According to r2SCAN, a 2D slab of ZnBi₂Se₄ has an electron affinity χ of 4.54 eV.

According to PBEsol, the (11-20) surface of GaInAsSb (R3m) (8.6 Å film) has an ionization potential (IP) of 4.75 eV.